{"compound": "copper (Cu)", "space_group": "Fm-3m", "system": "Cu-site P at the energy barrier top for 1/6[11-2] shear on (111)", "method": "PBEsol on r²SCAN geometries", "remark": "not checked against measurements", "E_seg at the site nearest the fault plane, negative for binding [eV]": -0.138}
{"compound": "gallium mononitride (GaN)", "space_group": "P6_3mc", "system": "Ga-site Sc at the (0001) ESF, net charge 0 e", "method": "DFT (r2SCAN)", "remark": "not checked against measurements", "E_seg at the site nearest the fault plane, negative for binding [eV]": 0.109, "ΔE_seg (most favorable site near the fault, negative = segregation favored) [eV]": 0.018, "Δγ per 1% of sites (dilute random solution estimate) [mJ/m²]": 6.3}
{"compound": "SiC", "space_group": "P63mc", "system": "As on Si's site at the quadruple Shockley stacking fault (4,4) on (0001), 4H polytype, Zhdanov numbers counted towards the Si face, charge +1", "method": "r²SCAN (VASP)", "remark": "not checked against measurements; uncertain by about 0.01 eV from the potential step across the fault", "energy change on moving the guest from a bulk cubic site on its lower-energy side of the polar fault to the site nearest the fault plane (negative if bound) [eV]": 0.128, "energy change on moving the guest from a bulk cubic site on its lower-energy side of the polar fault to the lowest-energy site near the fault (negative if bound) [eV]": 0.088}
{"compound": "aluminium nitride (AlN)", "space_group": "P6_3mc", "system": "In replacing Al at the I_2 fault, (0001) plane,, net charge 0 e", "method": "DFT (r2SCAN)", "remark": "not checked against measurements", "E_seg at the site nearest the fault plane, negative for binding [eV]": -0.180, "Δγ per 1% of sites (dilute random solution estimate) [mJ/m²]": -2.5}
{"compound": "Ru", "space_group": "P63/mmc", "system": "Mo on Ru's site at the top of the slip by 1/3[1-100] on (0001)", "method": "DFT (r2SCAN)", "remark": "not checked against measurements; the reference site may not be converged", "E_seg at the site nearest the fault plane, negative for binding [eV]": -0.097, "Δγ per 1% of sites (dilute random solution estimate) [mJ/m²]": -6.4}
{"compound": "molybdenum (Mo)", "space_group": "Im-3m", "system": "Mo-site Be at the energy barrier top for 1/2[11-1] shear on (112)", "method": "DFT (r2SCAN)", "remark": "not checked against measurements", "E_seg at the site nearest the fault plane, negative for binding [eV]": -0.759}
{"compound": "gallium monophosphide (GaP)", "space_group": "F-43m", "system": "substitutional Be on the Ga sublattice at an anti-phase boundary on (110), after shear displacement parallel to the boundary plane, starting from the ideal structure, defect charge q = -1", "method": "r²SCAN (VASP)", "remark": "not checked against measurements", "E_seg at the site nearest the fault plane, negative for binding [eV]": 0.302, "ΔE_seg (most favorable site near the fault, negative = segregation favored) [eV]": -0.006}
{"compound": "gallium monoarsenide (GaAs)", "space_group": "F-43m", "system": "Fe solute atom at an Ga lattice site, coherent TB on (111),, rotational twin, defect charge q = 0", "method": "PBEsol on rescaled r²SCAN geometries (VASP)", "remark": "not checked against measurements", "E_seg at the site nearest the fault plane, negative for binding [eV]": -0.031}
{"compound": "one oxygen atom incorporated on the silicon sublattice of CoSi at 0.6 Å below the Co/Si-terminated (100) face", "system": "O shifts off the site during geometry optimization", "method": "RPBE on rescaled rev-vdW-DF2 geometries", "remark": "the same calculation in rev-vdW-DF2 missed its lab check on pure metals", "solute segregation energy (zero at the corresponding site 4.4 Å deep, negative where this site is more stable) [eV]": -2.21}
{"compound": "InAs", "space_group": "F-43m", "system": "C on In's site at the intrinsic stacking fault on (111), charge +1", "method": "HSE06 on r²SCAN geometries (VASP)", "remark": "not checked against measurements; uncertain by about 0.005 eV from the potential step across the fault", "dopant segregation energy at the site closest to the fault plane, taken from the side of the polar fault with the lower dopant energy, negative values meaning segregation is favored [eV]": 0.010, "dopant segregation energy at the most favorable site near the fault, taken from the side of the polar fault with the lower dopant energy, negative values meaning segregation is favored [eV]": -0.029}
{"compound": "gold (Au)", "space_group": "Fm-3m", "system": "Au-site Cu at the energy barrier top for 1/6[11-2] shear on (111)", "method": "DFT (r2SCAN)", "remark": "not checked against measurements", "E_seg at the site nearest the fault plane, negative for binding [eV]": 0.049, "ΔE_seg (most favorable site near the fault, negative = segregation favored) [eV]": 0.001, "Δγ per 1% of sites (dilute random solution estimate) [mJ/m²]": 0.2}
{"compound": "germanium (Ge)", "space_group": "Fd-3m", "system": "iron interstitial at an intrinsic-type stacking fault with (111) fault plane, net charge 0 e", "method": "HSE06 on r²SCAN geometries (VASP)", "remark": "not checked against measurements", "segregation energy for the most stable site in the planar fault, with negative values meaning binding [eV]": -0.036}
{"compound": "Pt", "space_group": "Fm-3m", "system": "interstitial N at the intrinsic stacking fault on (111)", "method": "RPBE on r²SCAN geometries", "remark": "not checked against measurements", "segregation energy for the most stable site in the planar fault, with negative values meaning binding [eV]": -0.177}
{"compound": "elemental silicon (Si)", "space_group": "P6_3/mmc", "system": "Se_Si at the (0001) I3 (T2) stacking fault, net charge 0 e", "method": "HSE06 on r²SCAN geometries (VASP)", "remark": "not checked against measurements", "E_seg at the site nearest the fault plane, negative for binding [eV]": 0.123, "ΔE_seg (most favorable site near the fault, negative = segregation favored) [eV]": -0.007}
{"compound": "carbon (C)", "space_group": "Fd-3m", "system": "Sc_C at the ISF on the (111) plane, net charge -1 e", "method": "PBEsol on rescaled r²SCAN geometries (VASP)", "remark": "not checked against measurements", "E_seg at the site nearest the fault plane, negative for binding [eV]": -0.937}
{"compound": "indium monoantimonide (InSb)", "space_group": "F-43m", "system": "Be_In at the ISF on the (111) plane, net charge -1 e", "method": "r²SCAN (VASP)", "remark": "not checked against measurements; uncertain by about 0.005 eV from the potential step across the fault", "dopant segregation energy at the site closest to the fault plane, taken from the side of the polar fault with the lower dopant energy, negative values meaning segregation is favored [eV]": 0.058, "dopant segregation energy at the most favorable site near the fault, taken from the side of the polar fault with the lower dopant energy, negative values meaning segregation is favored [eV]": 0.020}